Computed values

amorphous SiO<sub>2</sub> with 4.1×10¹⁴ OH/cm², reaction O-[C3H9Si]* + Si(OH)(OtBu)3 → O-Si(OtBu)3* + [C3H9Si]OH (Si(OH)(OtBu)3 = tris(tert-butoxy)(hydroxy)silane) at a full inhibitor layer of (dimethylamino)trimethylsilane (bound by SiMe3(NMe2) + H* → SiC3H9* + C2H7N; 2.8 per nm²), less one molecule per cell,, 1.45 nm² cell
functional: rev-vdW-DF2//r2SCAN+rVV10
remark: not checked against measurements; a higher saddle may lie on the way; one patch of a glass that a learned potential made; the slab has a lower form
transition-state energy (relative to the separated reactants): 2.59 eV
activation barrier (from the adsorbed state): 3.46 eV

bare Cu(111), reaction [C4H9S]* + TiBr4 → Br* + [C4H9S]TiBr3 at a full inhibitor layer of butanethiol (bound by BuSH → C4H9S* + ½ H2; 6.1 per nm²), 1.48 nm² cell
functional: rev-vdW-DF2//r2SCAN+rVV10
remark: not checked against measurements; an inhibitor lifts off the surface, over an unknown barrier; includes a rearrangement of the surface; the top may be a constrained point on the way into the layer
transition-state energy (relative to the separated reactants): 2.79 eV

bare W(110), reaction Zr(NMe2)4 → C8H23N4Zr* + H* (by C-H scission; Zr(NMe2)4 = tetrakis(dimethylamido)zirconium) at a full inhibitor layer of butanethiol (bound by BuSH → C4H9S* + ½ H2; 6.1 per nm²), less one molecule per cell,, 1.48 nm² cell
functional: rev-vdW-DF2//r2SCAN+rVV10
remark: not checked against measurements; from a constrained structure, not a true saddle; the reference layer relaxed to a lower form
transition-state energy (relative to the separated reactants): 3.81 eV
activation barrier (from the adsorbed state): 4.40 eV
shift of the transition-state energy by the inhibitor (inhibited less uninhibited surface, each at its best site): 7.02 eV

amorphous HfO2 with 6.7 OH per nm², reaction Hf(NMe2)4 → HfC8H24N4(H)* (in which the surface's O-H bond parts, with what it took from the surface in brackets; Hf(NMe2)4 = tetrakis(dimethylamido)hafnium) at a full inhibitor layer of butyltrihydroxysilane (bound by Si(nBu)(OH)3 + OH* → SiC4H11O3* + H2O; 4.2 per nm²), less one molecule per cell,, 1.19 nm² cell
functional: optB88-vdW//r2SCAN+rVV10
remark: not checked against measurements; from a constrained structure, not a true saddle; one patch of a glass that a learned potential made; the reference layer relaxed to a lower form
transition-state energy (relative to the separated reactants): -0.95 eV
activation barrier (from the adsorbed state): 0.29 eV

clean TiN(100), reaction MoCl5 → MoCl4* + Cl* at a full inhibitor layer of benzenethiol (bound by PhSH → C6H5S* + ½ H2; 2.8 per nm²), 1.78 nm² cell
functional: optB88-vdW//r2SCAN+rVV10
remark: not checked against measurements; a lower path may exist; the inhibitors move aside, over an unknown barrier; the top may be a constrained point on the way into the layer
transition-state energy (relative to the separated reactants): -0.81 eV
shift of the transition-state energy by the inhibitor (inhibited less uninhibited surface, each at its best site): 4.26 eV

bare (0001) face of ruthenium, reaction Co(iPr-amd)2 → Co(iPr-amd)* + iPr-amd* (Co(iPr-amd)2 = bis(N,N'-diisopropylacetamidinato)cobalt), 1.57 nm² cell
functional: optB88-vdW//r2SCAN+rVV10
remark: r2SCAN+rVV10 missed its lab check on barriers; a higher saddle may lie on the way; crowded by its periodic images
transition-state energy (relative to the separated reactants): -3.61 eV

Si(100)-(2×1), with one NH2 and one H on each dimer, and every NH2 on the same side of the row, reaction N-H* + MoCl5 → N-MoCl4* + HCl at a full inhibitor layer of butanethiol (bound by BuSH + NH2* → C4H9S* + NH3; 3.4 per nm²), less one molecule per cell,, 1.18 nm² cell
functional: r2SCAN+rVV10
remark: not checked against measurements; from a constrained structure, not a true saddle; the products lie above the transition state
transition-state energy (relative to the separated reactants): -0.31 eV
shift of the transition-state energy by the inhibitor (inhibited less uninhibited surface, each at its best site): 0.92 eV